Simulation summary

r²SCAN+rVV10 predicts that polar orthorhombic (Pca21) HfO₂ with Sc on 6.25% of the cation sites and V on 6.25% of the cation sites (unstressed, disorder represented by a single Hf₂₈Sc₂V₂O₆₄ quasirandom cell) (remark: not checked against measurements; uncertain, as one strain is very soft) has a K_VRH of 158 GPa and a modulus of rigidity (Hill average) of 98 GPa.
GGA-PBEsol gives Pca2₁ Hf₀.₂₅Zr₀.₇₅O₂ with 12.5% La on cation sites, compensated by vacancies on 3.12% of O sites (unstressed, disorder represented by a single Zr₂₁Hf₇La₄O₆₂ quasirandom cell) (remark: not checked against measurements; the polar phase is strongly distorted) a K_VRH of 189 GPa and a modulus of rigidity (Hill average) of 80 GPa.
r²SCAN gives polar orthorhombic (Pca21) HfO₂ with Ca on 3.12% of the cation sites and Ta on 6.25% of the cation sites (unstressed, disorder represented by a single Hf₂₉Ta₂CaO₆₄ quasirandom cell) (remark: not checked against measurements) a K_VRH of 215 GPa and a modulus of rigidity (Hill average) of 115 GPa.
r²SCAN+rVV10 gives tetragonal (P42/nmc) HfO₂ co-doped with 6.25 at.% Sr and 6.25 at.% Mo (cation basis) (unstressed, disorder represented by a single Hf₂₈Sr₂Mo₂O₆₄ quasirandom cell) (remark: not checked against measurements; the tetragonal cell is distorted, and is tetragonal only on average) a K_VRH of 211 GPa and a modulus of rigidity (Hill average) of 62 GPa.
r²SCAN predicts that polar orthorhombic (Pca21) ZrO2 with N on 1.56% of the anion sites and Cl on 1.56% of the anion sites (stress-free, Zr32O62NCl cell) (remark: not checked against measurements) has a K_VRH of 198 GPa and a modulus of rigidity (Hill average) of 103 GPa.
r²SCAN predicts that polar orthorhombic (Pca21) ZrO₂ with Y on 6.25% of the cation sites and Mo on 3.12% of the cation sites (unstressed, disorder represented by a single Zr₂₉Y₂MoO₆₄ quasirandom cell) (remark: not checked against measurements) has a K_VRH of 174 GPa and a modulus of rigidity (Hill average) of 98 GPa.
GGA-PBEsol predicts that Pca2₁ HfO₂ with 18.8% Ho on cation sites, compensated by vacancies on 4.69% of O sites (unstressed, disorder represented by a single Hf₂₆Ho₆O₆₁ quasirandom cell) (remark: not checked against measurements; the polar phase is strongly distorted) has a K_VRH of 203 GPa and a modulus of rigidity (Hill average) of 86 GPa.
GGA-PBEsol predicts that Pca2₁ Hf₀.₅Zr₀.₅O₂ with 6.25% Tb on cation sites, compensated by vacancies on 1.56% of O sites (unstressed, disorder represented by a single Hf₁₅Zr₁₅Tb₂O₆₃ quasirandom cell) (remark: not checked against measurements) has a K_VRH of 207 GPa and a modulus of rigidity (Hill average) of 99 GPa.